First-principles data

With MACE-MPA-0 (machine-learned potential), we obtain for octalithium stannate (Li8SnO6) in P6_3cm, No. 185 a heat of formation of -1.93 eV/atom.
With r²SCAN+D4+SOC, we obtain for Li2AuF5 in Cmcm, No. 63 (remark: doubtful: it includes the strain energy of another functional's geometry) a heat of formation of -2.14 eV/atom.
Calculations on Zn2HgS2Se in P3m1, No. 156 with vdW-DF yield a heat of formation of -0.68 eV/atom.
With PBE, we obtain for InGaAlSb3 in P3m1, No. 156 a heat of formation of -0.13 eV/atom.
Calculations on ZrSi5C4Ge2 in R3, No. 146 with MACE-MPA-0 (machine-learned potential) yield a heat of formation of 0.10 eV/atom.
Calculations on Hg2AsCl in R3m, No. 160 with revPBE+D3(BJ) yield a heat of formation of -0.08 eV/atom.
Calculations on ordered Mg0.5Zn0.5In2O4 in F-43m, No. 216 with PW91 yield a heat of formation of -1.74 eV/atom.
With PBEsol, we obtain for Tl3I2Br in P-6m2, No. 187 a heat of formation of -0.77 eV/atom.
Calculations on ordered Hf0.5Ti0.5GeO4 in Pmm2, No. 25 with PBE (remark: doubtful: it includes the strain energy of another functional's geometry) yield a heat of formation of -2.24 eV/atom.
Calculations on ordered ZnS0.5Se0.5 in P3m1, No. 156 with PET-OMat-S+D3(BJ) (machine-learned potential) yield a heat of formation of -0.75 eV/atom.
With r²SCAN+D3(BJ), we obtain for ordered TiSnS2.5Se1.5 in Pm, No. 6 a heat of formation of -0.93 eV/atom.
With MACE-MPA-0 (machine-learned potential), we obtain for ordered In0.5Al0.5P0.25As0.75 in R3m, No. 160 a heat of formation of -0.34 eV/atom.
With LAK, we obtain for BaSrHfSnO6 in P4/n, No. 85 (remark: doubtful: it includes the strain energy of another functional's geometry) a heat of formation of -3.17 eV/atom.
Calculations on Mg3Hg3S4Se2 in Cm, No. 8 with PBEsol yield a heat of formation of -0.70 eV/atom.
Calculations on Gd2PbSe4 in I-42d, No. 122 with PBE+U yield a heat of formation of -1.71 eV/atom.
With LDA, we obtain for cubic barium titanate in Pm-3m, No. 221 a heat of formation of -3.51 eV/atom. In the lab, BaTiO3 (P4mm) shows a formation enthalpy of -1659.8 kJ/mol, or -3.4405 eV/atom (298 K).
With PBE, we obtain for SrTaP2Cl in Ima2 (remark: doubtful: it includes the strain energy of another functional's geometry) a heat of formation of -0.96 eV/atom.
Calculations on pyrochlore lutetium titanate in Fd-3m, No. 227 with PBEsol yield a heat of formation of -3.37 eV/atom.
With SevenNet-0 (machine-learned potential), we obtain for Ga2AlP2Sb in P3m1 a heat of formation of -0.34 eV/atom.
With LDA, we obtain for ordered SnS0.25Se0.75 in P4/mmm, No. 123 (remark: doubtful: it includes the strain energy of another functional's geometry) a heat of formation of -0.40 eV/atom.
Calculations on MnNiV4O12 in C2 with PBE+U yield a heat of formation of -2.22 eV/atom.
With PBEsol, we obtain for ordered Hf1.5Ti0.5AlC in P-3m1, No. 164 (P-3m1 atomic arrangement with 17% mixed pairs) a heat of formation of -0.73 eV/atom.
Calculations on NbTi3Si4 in Pmmm, No. 47 with SCAN (remark: doubtful: it includes the strain energy of another functional's geometry) yield a heat of formation of -0.48 eV/atom.
With r2SCAN, we obtain for Zr4Al2CN in P-31m, No. 162 (remark: doubtful: it includes the strain energy of another functional's geometry) a heat of formation of -1.02 eV/atom.
Calculations on ZrNbC2 in P4/mmm, No. 123 with PBE yield a heat of formation of -0.76 eV/atom.
With r2SCAN, we obtain for Ga3Al3P4As2 in Pmm2, No. 25 (remark: doubtful: it includes the strain energy of another functional's geometry) a heat of formation of -0.59 eV/atom.
Calculations on Pu2C3-type lutetium sesquicarbide with r2SCAN yield a heat of formation of -0.44 eV/atom.
Calculations on SrTiNi2Bi2 in R3m, No. 160 with PET-OMat-S (machine-learned potential) yield a heat of formation of -0.34 eV/atom.
Calculations on VNbS4 in Cmmm with PBE yield a heat of formation of -0.81 eV/atom.
With r2SCAN, we obtain for ScNbC2 in R-3m, No. 166 (remark: doubtful: it includes the strain energy of another functional's geometry) a heat of formation of -0.81 eV/atom.
With PET-OMat-S (machine-learned potential), we obtain for ordered CoNiGe0.5Si1.5 in Pm, No. 6 a heat of formation of -0.44 eV/atom.
Calculations on Nb3AsP2 in Cm, No. 8 (Cm atomic arrangement with 50% mixed pairs) with SevenNet-0 (machine-learned potential) yield a heat of formation of -0.84 eV/atom.